Q: What does PET-OMAD-S (machine-learned potential) give for GaIn2AgSc4 (space group R-3m)?
A: The formation energy is -0.47 eV/atom.

Task: estimate the hybrid DFT (HSE06) result for neutral Cu on the Au site (CuAu) in Cu3Au2Pt2 (space group P-1) (28-atom cell, from the pure elements) (remark: doubtful: it includes the strain energy of another functional's geometry).
Answer: formation energy -0.28 eV

Task: estimate the TASK result for YAgS2 (space group C2).
Answer: electron effective mass 0.51 m_e

Task: estimate the DFT (r2SCAN) result for Ga substituting for Mg (site 4 of 4) in Mg2SeTe (space group Cm) (1 in 16).
Answer: substitution energy 2.63 eV

Task: estimate the DFT (r2SCAN) result for a neutral Ru-site vacancy (VRu) in BiRu2O6 (space group P-31m) (27-atom cell).
Answer: density of states within about 0.4 eV of the Fermi level 0.605 states/eV per atom

Task: estimate the DFT (PBEsol) result for the (001) surface of NiCu8 (space group I4/mmm) (5.3 Å film).
Answer: work function 4.83 eV

Task: estimate the hybrid DFT (HSE06) result for AlFeSi (space group I4mm).
Answer: density of states within about 0.4 eV of the Fermi level 0.115 states/eV per atom, spin polarisation near the Fermi level 99.65 % and largest spin moment on one atom 1.475 μB

Q: What does DFT (r2SCAN) give for a neutral Mn vacancy (12-fold site) in Mn4C (space group Pm-3m) (40-atom cell)?
A: The density of states within about 0.4 eV of the Fermi level is 0.768 states/eV per atom and the spin polarisation near the Fermi level is -29.76 %.

Task: estimate the DFT (PBEsol) result for the (110) surface of SrCuGe (space group I41md) (12.1 Å film).
Answer: work function 3.41 eV

Task: estimate the HSEsol result for MnTlLi2Br6(100) surface (space group P-1) (5.2 Å film).
Answer: magnetic moment 0.40 μB/atom

Q: What does DFT (PBEsol) give for Co6LiGe6(10-11) surface (space group P6/mmm) (11.2 Å film)?
A: The mean distance to the nearest neighbour is 2.371 Å, the distance between the film's outermost nuclei is 10.15 Å and the shortest distance between two atoms is 2.265 Å.

Q: What does r2SCAN+D3(BJ) give for InAl4AsP4 (space group Imm2)?
A: The electron effective mass is 0.34 m_e.

Q: What does DFT (PBEsol) give for BeMn5Te6 (space group Cm) (remark: not the ground state)?
A: The volume is 28.9 Å³/atom.

Task: estimate the PBEsol+SOC result for Ni3Pt (space group I4/mmm).
Answer: magnetic moment 0.57 μB/atom
Experimentally, Ni0.75Pt0.25 (alloy) has a saturation moment per atom of 0.44 μB.

Task: estimate the optPBE-vdW result for a Sb atom occupying a Si lattice site (SbSi) in Cu2MgSiS4 (space group Pmn2_1) (1 in 4).
Answer: substitution energy 2.36 eV

Q: What does r2SCAN+rVV10 give for AlGa2InAs4 (space group C2)?
A: The hole mass (harmonic mean over directions) is 0.155 m_e and the energy of mixing from In3AlAs4 and Ga3AlAs4 in the I-42m structure is 7.526 meV/atom.

Task: estimate the rVV10 result for Rh substituting for Sn in 1T-SnSe2 (space group P-3m1) (1 in 9).
Answer: theoretical gap between filled and empty levels 0.000 eV

Q: What does DFT (r2SCAN) give for a Pd atom occupying a Ni lattice site (PdNi) in NiPtY2C (space group P4/mmm) (1 in 6)?
A: The density of states within about 0.4 eV of the Fermi level is 0.466 states/eV per atom.

Q: What does hybrid DFT (HSE06) give for NiSrGe2(11-20) surface (space group R-3m) (4.0 Å film)?
A: The work function is 3.25 eV.

Task: estimate the DFT (r2SCAN) result for the (100) surface of Pt4Ni4Ga (space group I4/mmm) (7.8 Å film) (remark: doubtful).
Answer: work function 4.69 eV

Q: What does hybrid DFT (HSE06) give for BiLuYSbO8 (space group C2)?
A: The density is 7.979 g/cm³, the mean distance to the nearest neighbour is 2.024 Å, the lattice constant a is 7.037 Å, the lattice constant b is 10.97 Å, the lattice constant c is 5.106 Å and the β of the conventional cell is 130.3 °.

Task: estimate the DFT (PBEsol) result for Fe substituting for Mn in Li2MnSiO4 (space group Pmn21) (1 in 4).
Answer: net spin moment of the cell 19 μB and largest spin moment on one atom 4.085 μB

Q: What does sX-LDA give for GaZnAsS(11-20) surface (space group R3m) (17.6 Å film)?
A: The theoretical smallest direct gap is 1.849 eV.

Task: estimate the r2SCAN+rVV10 result for a Sn atom occupying a Cu lattice site (SnCu) in stannite ZnCu2GeS4 (space group I-42m) (1 in 10).
Answer: substitution energy 2.83 eV

Task: estimate the DFT (r2SCAN) result for neutral Zn on the Rh site (ZnRh) (next to 4 Rh, 4 W and 4 Zn) in ZnRh3W2 (space group P4/mmm) (24-atom cell).
Answer: density of states within about 0.4 eV of the Fermi level 0.467 states/eV per atom

Task: estimate the DFT (r2SCAN) result for Al2Ta2Ti3C3 (space group R-3m).
Answer: lattice constant a 3.071 Å and lattice constant c 48.87 Å

Q: What does HSE06+D3 give for a Br atom occupying an I lattice site (BrI) in SrHI (space group P4/nmm) (12.5% Br)?
A: The theoretical widest gap near the Fermi level is 4.400 eV and the theoretical gap between filled and empty levels is 4.400 eV.

Q: What does r2SCAN+SOC give for neutral interstitial Ga (Ga_i) in Ga3AgSr2Ge4 (space group P-4m2) (30-atom cell, from the pure elements) (remark: doubtful: it includes the strain energy of another functional's geometry)?
A: The formation energy is 1.70 eV.

Task: estimate the r2SCAN+SOC result for an As atom occupying a Ge lattice site (AsGe) in a sheet of GeSbTe3 (25% As) (remark: doubtful).
Answer: density of states within about 0.4 eV of the Fermi level 0.433 states/eV per atom

Task: estimate the hybrid DFT (HSE06) result for neutral As on the Al site (AsAl) (site 2 of 4) in Al2In2AsSb3 (space group Cm) (48-atom cell).
Answer: theoretical gap between filled and empty levels 0.000 eV, net spin moment of the cell 0.000 μB and largest spin moment on one atom 0.000 μB

Q: What does DFT (PBEsol) give for Hg6BeTe7 (space group R3)?
A: The theoretical gap between filled and empty levels is 0.000 eV.

Task: estimate the vdW-DF-cx result for MgRb2Cl2Br2(100) surface (space group I4/mmm) (12.5 Å film).
Answer: electron affinity 1.49 eV